CH2C(O)O adsorbed on Mo(321)
functional: rev-vdW-DF2
q_ads (Bader): -1.41 e
work function change upon adsorption at one adsorbate per 1.11 nm²: 0.23 eV
highest harmonic vibrational frequency of the adsorbate: 2629 1/cm

HfI4 on the (101) face of low-cristobalite SiO2 bearing 4.9 single silanol groups per nm², coverage 0.61 per nm², intact
functional: r²SCAN+rVV10
adsorbate net charge from Bader analysis: 0.05 e
vacuum level shift ΔE_vac due to adsorption: 0.38 eV

AlMe2(OiPr) adsorbed on Ru(0001), with a quarter layer of O in hcp hollows (2×2), coverage 0.99 per nm², intact
functional: r²SCAN+rVV10
adsorbate net charge from Bader analysis: 0.18 e
Δφ upon adsorption: -0.33 eV

NH3 adsorbed on bare Si(100), with buckled dimers (p(2×2)), coverage 0.85 per nm², intact
functional: r²SCAN+rVV10
adsorbate net charge from Bader analysis: 0.02 e
vacuum level shift ΔE_vac due to adsorption: -0.84 eV

AlCl3 adsorbed on the clean Ir(111) surface, coverage 0.98 per nm², intact
functional: r²SCAN+rVV10
adsorbate net charge from Bader analysis: 0.28 e
Δφ upon adsorption: 0.29 eV

CH3CH(CH3)O adsorbed on N/Ti-terminated TiN(100)
functional: rev-vdW-DF2
q_ads (Bader): -0.59 e
work function change upon adsorption at one adsorbate per 1.07 nm²: 0.12 eV
highest harmonic vibrational frequency of the adsorbate: 3013 1/cm

CF3COOH on amorphous Al2O3 with 7.2 OH/nm², coverage 0.90 per nm², intact
functional: r²SCAN+rVV10
remark: one small patch, and a learned potential made the glass; the surface is metastable, as it has a lower form; at best metastable, as a reacted form is lower in r2SCAN+rVV10
adsorbate net charge from Bader analysis: -0.10 e
vacuum level shift ΔE_vac due to adsorption: -0.10 eV

PF2_ads on rhodium (111)
functional: rev-vdW-DF2
q_ads (Bader): 0.08 e
work function change upon adsorption at one adsorbate per 1.01 nm²: 0.19 eV
highest harmonic vibrational frequency of the adsorbate: 801 1/cm